compound & space group & case & theory & remark & magnetization M [Bohr magnetons per atom] \\
\hline
MnPrSi & P4/nmm & - & r²SCAN-L & 4f moments left out & 0.57 \\
Fe$_{3}$PdPt$_{2}$ & P3m1 & - & LDA & - & 1.56 \\
Ag$_{3}$Cu$_{2}$Mn$_{3}$ & Immm & lattice fixed to that of Mn$_{3}$Cu$_{2}$Zn$_{3}$ & r2SCAN & - & 1.55 \\
Nb$_{2}$MnO$_{6}$ & P4$_{2}$/mnm & lattice fixed to that of CuNb$_{2}$O$_{6}$ & PBEsol & - & 0.56 \\
Fe$_{3}$NiO$_{6}$ & Cmmm & -4.5% axial strain along [001] at fixed cross-section & r2SCAN & - & 0.51 \\
Ni7Si & Fm-3m & +2.4% uniaxial strain along [111] & SOGGA & - & 0.30 \\
GaNiMg$_{2}$O$_{6}$ & R3 & - & r2SCAN & - & 0.10 \\
Cu$_{2}$ErLaSi$_{2}$ & P-3m1 & - & r2SCAN & - & 0.49 \\
Cu$_{3}$SrGe$_{4}$O$_{12}$ & Im-3 & biaxially strained by +2% in the (001) plane & r2SCAN & - & 0.15 \\
RuCo3GeSi3 & R3 & - & LDA & - & 0.07 \\
PdCr$_{2}$Te$_{6}$ & P-31m & +0.5% axial strain in the [11-20] direction & OFR2 & - & 0.58 \\
Mn$_{2}$NbTe$_{6}$ & C2/m & biaxially strained by -1.6% in the (010) plane & r²SCAN+rVV10 & - & 0.52 \\